{"compound": "Cu3TaTe4", "space_group": "P-43m", "method": "HSE06 with spin-orbit coupling", "calculated band gap [eV]": 1.6}
{"compound": "ScNb3C3", "space_group": "I4132", "method": "r²SCAN", "bulk modulus [GPa]": 210}